Task: estimate the TASK result for a Si vacancy near the SiO₂/relaxed Si₀.₂₅Ge₀.₇₅(001) interface (d_int = 2.4 Å in Si₀.₂₅Ge₀.₇₅ (interface #1), 1NN shell: 2 Ge, 2 Si) (remark: one site in one model; includes a wider rearrangement of the stack; not converged with the cell's size; the same calculation in HSE06 missed its lab check).
Answer: E(-1/-2) − EV, with EV of Si₀.₂₅Ge₀.₇₅ 0.45 eV